Computed values

Compound	Symmetry	Case	Method	Result
V3Nb3Ge2Si	P-62m	at 5 GPa	PBEsol+DMFT	maximum long-time d-shell magnetic moment in the paramagnetic phase 0.543 μB; maximum short-time (τ = 0) d-shell moment 1.929 μB; effective mass enhancement 1.417
K₂LiScBr₆	P4/mbm	-	r²SCAN	absorption edge at α = 10 μm⁻¹ 3.312 eV; power reflection coefficient at 589 nm 10.93 %; index of refraction n for 589 nm light 1.988; imaginary refractive index (589 nm) 0.000; index of refraction n for 193 nm light 2.061; imaginary refractive index (193 nm) 0.388